Computed values

compound; space group; theory; mean atomic volume [Å3/atom]
Mg8Ga16Si7CAs32; I-42m; r2SCANh; 22.6
ScAuIn; #190; r2SCAN; 20.4